DFT (LDA) predicts that Co2Ni3Si10 (C2/m) (remark: doubtful: it includes the strain energy of another functional's geometry) has a ΔHf of -0.54 eV atom⁻¹.
DFT (r2SCAN) predicts that zinc-blende SnC (F-43m) has a ΔHf of 0.70 eV atom⁻¹.
PBE+U predicts that rhombohedral PtCrO3 (R-3) has a ΔHf of -1.32 eV atom⁻¹.
PET-MAD-S 1.6 (machine-learned potential) predicts that tetragonal MgZnSnSe4 (I-4) has a ΔHf of -0.82 eV atom⁻¹.